First-principles data

We ran rMS-RPBEl on W replacing Ti (W_Ti) in TiFe3C in Pm-3m (1 out of 8) and found that its electronic DOS in a window of about ±0.4 eV centered on the Fermi energy is 0.575 states/eV per atom. When Ag2HgGeS2Se2(110) surface in Fmm2 (11.5 Å slab) is calculated with DFT (r2SCAN), the ionization potential (IP) is 6.2 eV. We ran DFT (LDA) on Sr2Cu3O5 in Cmmm and found that its electronic DOS in a window of about ±0.4 eV centered on the Fermi energy is 0.294 states/eV per atom. When CoPSe(100) surface in P21/c (5.5 Å slab) is calculated with DFT-PBEsol, the E_vac − E_F is 4.9 eV.